Simulation summary

ZrNbSb (space group I4/mmm), (001) surface, 14.9 Å film by DFT (PBEsol) => electron work function 3.4 eV
NbZrCAs(11-20) surface (space group P-3m1, No. 164), 8.4 Å thin film by optB88-vdW (remark: doubtful: the differences between the cells may be largely numerical noise or rounding) => electron work function 4.2 eV